Computed values

Calculations on TiNb2C3 (C2/m) (gap: HSE06) with Meep, on r2SCAN yield a best focus (BF) difference between two pitches on the photomask of 5.9 nm and a contrast for dense lines and spaces on the mask of 94.2 %.

Calculations on Co5Al4Ge (P4/mmm) (gap: HSE06) with Meep, on PBEsol yield a best focus (BF) difference between two pitches on the photomask of 5.2 nm and a contrast for dense lines and spaces on the mask of 95.2 %.